First-principles data

amorphous Ga$_{2}$O$_{3}$, O atom (bonded to 3 Ga; 2.62 Å from the defect) at an O vacancy (charge 0; the missing O was bonded to 3 Ga; nearest metals Ga at 1.4 Å, Ga at 1.5 Å, Ga at 2.3 Å, Ga at 3.3 Å and Ga at 3.3 Å) by HSE06 on r2SCAN geometries (remark: such values missed their lab check; a learned potential made the glass) => C_Q(¹⁷O) 5.63 MHz
amorphous InGaZnO_x (In/Ga/Zn molar ratio 2/3/1), O atom (bonded to 2 In, 1 Ga and 1 Zn; 3.05 Å from the defect) at interstitial H (charge -1; as H on metal; nearest metals In at 1.8 Å, Ga at 1.9 Å, In at 2.5 Å, Zn at 2.6 Å and In at 3.2 Å) by HSE06 on r2SCAN geometries (remark: such values missed their lab check; a learned potential made the glass; usually not the lowest form at this charge) => C_Q(¹⁷O) 5.81 MHz
gaseous ScCl2(NEt2)⁺, doublet, cation of: dichloro(diethylamido)scandium by ωB97X-D3(BJ) => center-to-ligand Sc-Cl separation 2.236 Å, interatomic distance d(Sc-N) 2.156 Å, Cl–Sc–Cl valence angle 129 °, smallest chlorine–scandium–nitrogen angle 111 °, largest chlorine–scandium–nitrogen bond angle 112 °
the reaction Ru(Me-amd)2(CO)2* → Ru(CH3NC(CH3)NCH2)(Me-amd)(CO)2* + H* on Ru(0001) precovered with 5.7 NH per nm², 1.59 nm² cell, Me-amd: N,N'-dimethylacetamidinate by harmonic transition-state theory on rev-vdW-DF2 (remark: this method missed its lab check on clean surfaces' barriers; may be too fast, as any rise to the separated fragments isn't counted) => log₁₀ of the forward rate constant k$_{f}$ (s⁻¹) at 200 °C 9.7, log₁₀ of the forward rate constant k$_{f}$ (s⁻¹) at 300 °C 10.3, log₁₀ of the forward rate constant k$_{f}$ (s⁻¹) at 400 °C 10.8, log10 of the probability of reaction per impinging gas molecule at 300 °C, provided the layer does not block it 0.0
O vacancy with added NH near the interface of SiO2 on Si(001) (model 2), 0.2 Å into the amorphous SiO2 from interface 1 by r2SCAN (remark: one site in one model; not checked against measurements) => passivation reaction energy (negative if exothermic) exchanging atoms with N$_{2}$ molecules and H$_{2}$ molecules at a Fermi level at mid-gap of Si -2.91 eV, passivation energy using NH$_{3}$, liberating H$_{2}$, negative when exothermic, with E$_{F}$ at gap centre of Si -1.92 eV
monoclinic HfO$_{2}$ (P2$_{1}$/c, monoclinic), H–La complex (H$_\text{i}$–La$_\text{Hf}$), charge 0, C1 symmetry, local vibrational mode: the highest of 2, mainly a stretch of O-H by r2SCAN => fraction of the mode's kinetic energy localized on the defect's H atom 0.94, normalized kinetic energy distribution (KED) weight in the mode for a neighboring O atom 0.98 Å away from the defect's H 0.06
InAs (F-43m), in biaxial tension in (111), equal strains in the plane, free along its normal by PBEsol (remark: not checked against measurements) => theoretical biaxial strength at the first true-stress peak 9.78 GPa, biaxial engineering strain at peak stress 20 %
Ta$_{4}$N$_{5}$ (I4/m, tetragonal), Ta-site Sn, rich limits set by the pure elements or spontaneous vacancies, ignoring other compounds by RPBE on r2SCAN geometries (remark: not checked against measurements) => Sn impurity formation energy in the Ta-rich limit, referenced to bulk Sn 5.17 eV, Sn impurity formation energy in the N-rich limit, referenced to bulk Sn 3.41 eV
solid Gd(C13H32N3Si2)2(C6H16NSi) (C13H32N3Si2 has SMILES CC(C)N=C([N-]C(C)C)N([Si](C)(C)C)[Si](C)(C)C, C6H16NSi has SMILES CC(C)[N-][Si](C)(C)C), molecular crystal, space group P21/c, 4 formula units per primitive cell, hypothetical packing copied from the Ce analogue by rev-vdW-DF2 => mass per unit volume 1.248 g/cc, lattice parameter along the unique axis 15.458 Å
amorphous Ga-Zn-O with Ga:Zn = 1:5, Ga atom (neighbours O at 1.84, 1.86 and 1.87 Å; H at 1.62 Å; nearest metal Zn at 3.04 Å; 1.62 Å from the defect) at an O vacancy holding one H (charge -1; as H on metal; the missing O was bonded to 2 Ga and 1 Zn; nearest metals Ga at 1.6 Å, Zn at 2.0 Å, Ga at 2.9 Å, Zn at 3.0 Å and Zn at 3.3 Å) by HSE06 ΔSCF on r2SCAN geometries (remark: not checked against measurements; a learned potential made the glass; metals trap two of the electrons, and in HSE06 such forms are almost never as stable as charge +1; without the cell's charged background, about 0.2 eV higher per unit of positive charge) => gallium 2p core-level binding energy minus its mean value in the film without defects 0.49 eV
amorphous InGaZnO_x (In/Ga/Zn molar ratio 2/1/3), H atom (neighbours Zn at 1.61 Å (which has 3 O), Zn at 1.86 Å (4 O); nearest O at 2.46 and 2.51 Å) at an O vacancy holding one H (charge -1; as H on metal; the missing O was bonded to 2 In and 2 Zn; nearest metals In at 1.4 Å, In at 2.3 Å, Zn at 2.4 Å, Zn at 3.1 Å and Zn at 3.1 Å) by r2SCAN (remark: such values missed their lab check, which had only other elements; a learned potential made the glass; it may ionize in a larger cell; metals trap two of the electrons, and in HSE06 such forms are almost never as stable as charge +1) => ²H NMR quadrupolar coupling parameter C_Q 0.048 MHz, η$_{Q}$ 0.64
the reaction CH3OH* + F* → CH3O* + HF* on Rh(111) precovered with 9.9 F per nm², 1.01 nm² cell by RPBE//rev-vdW-DF2 => ΔE‡ from the separately adsorbed reactants 0.79 eV
amorphous In-Zn-O with In:Zn = 1:5, O atom (of a hydroxyl; neighbours Zn at 1.97 Å (which has 4 O), Zn at 2.01 Å (4 O), Zn at 2.06 Å (4 O); H at 1.006 Å; 1.01 Å from the defect) at interstitial H (charge +1; as a hydroxyl; nearest metals Zn at 2.2 Å, Zn at 2.3 Å, Zn at 2.4 Å, Zn at 2.5 Å and Zn at 2.6 Å), 1 eV broadening, energy scale calibrated to ZnO's measured peak by r2SCAN with a full core hole (remark: such values missed their lab check; a learned potential made the glass) => O K-edge absorption onset at a cross section of 0.25 Mb 533.96 eV, intensity-weighted mean energy of the O K-edge absorption (528–548 eV) 539.53 eV, O K-edge NEXAFS peak energy (sole peak) 538.7 eV
reaction Ni(dmap)2* → Ni(dmap)* + dmap* on Ni/Si-terminated NiSi(111) precovered with 3.9 I per nm², 1.54 nm² cell, dmap: 1-dimethylamino-2-propoxide by harmonic transition-state theory on r2SCAN+rVV10//rev-vdW-DF2 (remark: the same calculation in rev-vdW-DF2 missed its lab check on clean surfaces' barriers; may be too fast, as any rise to the separated fragments isn't counted) => log₁₀ of the forward rate constant k$_{f}$ (s⁻¹) at 200 °C 6.9, log₁₀ of the forward rate constant k$_{f}$ (s⁻¹) at 300 °C 7.9, log₁₀ of the forward rate constant k$_{f}$ (s⁻¹) at 400 °C 8.7
reaction HfH(cyclo[CCHCHCHCH])* → HfH* + cyclo[CCHCHCHCH]* on Hf/N-terminated HfN(100) by RPBE//rev-vdW-DF2 (remark: DFT didn't follow the whole path) => E$_{a}$ from the adsorbed reactant 2.66 eV
amorphous In-Zn-O with In:Zn = 2:1, In atom (bonded to 6 O at 2.12 to 2.27 Å), defect-free, quenched sample 5 by r2SCAN (remark: such values missed their lab check, which had only other elements; a learned potential made the glass) => ¹¹⁵In quadrupolar coupling constant C_Q -147 MHz, η$_{Q}$ 0.83